## Na$_3$Ni$_2$Al$_3$Si$_{14}$ (R$\bar{3}$m, no. 166)
DFT-HSE06 results
V/N: 19 Å3/atom

## Sc$_{15}$Os$_5$C$_{19}$ (Cm, no. 8)
r2SCAN+rVV10 results
maximum plasma energy ħω_p: 3.44 eV
plasma frequency anisotropy ω$_p$,max/ω$_p$,mid: 3.1

## Ni₂NdSb₂ (I4/mmm)
r2SCAN, from the optical spectrum results
intraband plasma energy ħω_p: 4.38 eV

## Mo$_{16}$S$_{31}$ (R3m, no. 160), gap: HSE06, wavelength: 589, thickness: 500
r2SCAN+rVV10 with independent particles and HSE06's gap, at long wavelengths results
zero-frequency IPA refractive index n(0): 3.50
zero-frequency birefringence at the independent-particle level: 0.851